First-principles data

| Formula | Case | Theory | Remark | Lower limit of log10 of the uptake rate on Ru(0001) over that on SiO2 (550 °C) | Upper limit of log10 of the uptake rate on Ru(0001) over that on SiO2 (550 °C) |
|---|---|---|---|---|---|
| bare Ru(0001) versus amorphous SiO2 with 4.1 OH per nm² | initial uptake of MoOF4 with no inhibitor, precursor at 10 Pa | transition-state theory on r2SCAN+rVV10 (no better than guessing on published processes) | this method missed its lab check on sticking probabilities; first steps on ideal surfaces, not a film's selectivity; one patch of a glass that a learned potential made; the limits are for a further step that takes 1 s or no time; the slab has a lower form; this approach missed its lab check on selectivity; uptake on Ru(0001) may be too high | -0.1 | 1.1 |